First-principles data

At the N12 level, Pt at the Fe position in D019 Fe3Ga (P63/mmc, No. 194) (8.33% Pt) shows a density of states within about 0.4 eV of the Fermi energy of 0.801 states/eV per atom, a spin polarization around the Fermi energy of -33.99 %, a net spin magnetic moment per cell of 24.51 Bohr magnetons and a largest local spin magnetic moment μ_spin of 2.303 Bohr magnetons.